Sc8IrAu2 (C2/m), 193Ir Mössbauer spectrum
functional: r2SCAN
quadrupole splitting ΔEQ of Ir: -2.20 mm/s
Vzz at the Ir nucleus: -14.2 ×10²¹ V/m²
Ir-site field-gradient asymmetry parameter: 0.14

SrIr₆In₁₂ (R3̄m, rhombohedral), recoil-free γ-ray resonance absorption by iridium-193
functional: r2SCAN
quadrupole splitting ΔEQ of Ir: 0.77 mm/s
Vzz at the Ir nucleus: 4.78 ×10²¹ V/m²
Ir-site field-gradient asymmetry parameter: 0.50

Ba3Ir4Ge16 (I4/mmm), 193Ir Mössbauer spectrum
functional: r2SCAN
quadrupole splitting ΔEQ of Ir: 1.72 mm/s
Vzz at the Ir nucleus: 10.6 ×10²¹ V/m²
Ir-site field-gradient asymmetry parameter: 0.54

BaAuSb (I4₁md, tetragonal), recoil-free γ-ray resonance absorption by gold-197
functional: r2SCAN+rVV10
quadrupole splitting ΔEQ of Au: 4.95 mm/s
Vzz at the Au nucleus: 46.7 ×10²¹ V/m²
Au-site field-gradient asymmetry parameter: 0.00

SrNiAuSn₂ (P4/nmm, tetragonal), recoil-free γ-ray resonance absorption by gold-197
functional: r2SCAN
quadrupole splitting ΔEQ of Au: -0.60 mm/s
Vzz at the Au nucleus: -5.63 ×10²¹ V/m²
Au-site field-gradient asymmetry parameter: 0.00

Fe₃NiIr₄ (I4/mmm, tetragonal), recoil-free γ-ray resonance absorption by iridium-193
functional: r2SCAN
quadrupole splitting ΔEQ of Ir: 1.79 mm/s
Vzz at the Ir nucleus: 11.3 ×10²¹ V/m²
Ir-site field-gradient asymmetry parameter: 0.40

Na₅AuO₃ (C2/m, monoclinic), recoil-free γ-ray resonance absorption by gold-197
functional: r2SCAN
quadrupole splitting ΔEQ of Au: -5.91 mm/s
Vzz at the Au nucleus: -55.7 ×10²¹ V/m²
Au-site field-gradient asymmetry parameter: 0.09

Y₆AuSe₅ (C2/m, monoclinic), recoil-free γ-ray resonance absorption by gold-197
functional: r2SCAN
quadrupole splitting ΔEQ of Au: 0.43 mm/s
Vzz at the Au nucleus: 3.93 ×10²¹ V/m²
Au-site field-gradient asymmetry parameter: 0.46